{"formula": "strontium calcium magnesium antimonide (SrCaMg4Sb4)", "sg": "C2/m", "xc": "DFT (PBEsol)", "mean bond length at the Ca site for 6-fold coordination [Å]": 3.275, "mean bond length at the Sr site for 6-fold coordination [Å]": 3.312}